## PbLi2SSe2 (space group Cmc21)
PBEsol results
remark: doubtful: two programs disagree under PBEsol
directionally averaged hole effective mass (harmonic mean): 0.947 m_0

## CrTiN2 (space group P4/mmm)
WC results
DOS near E_F (about ±0.4 eV): 0.438 states/eV per atom
spin polarization near the Fermi level: 10.99 %
largest single-site spin moment (m_max): 2.281 Bohr magnetons